Computed values

N on O's site in amorphous InGaZnO4 of low density (5.24 g/cm³), at an O site originally bonded to Ga at 1.81 Å, Ga at 1.86 Å, Zn at 2.00 Å | DD-PBE0 (remark: a learned potential made the glass; not checked against measurements, and a related check on crystals missed; one site in one model) | reaction energy of filling the O vacancy (negative if favourable) (from ½N2, charge 0 when empty and -1 when filled, Fermi level at the conduction band minimum) 0.46 eV | reaction energy of filling the O vacancy (negative if favourable) (from ½N2, charge +2 when empty and -1 when filled, Fermi level at the conduction band minimum) -1.72 eV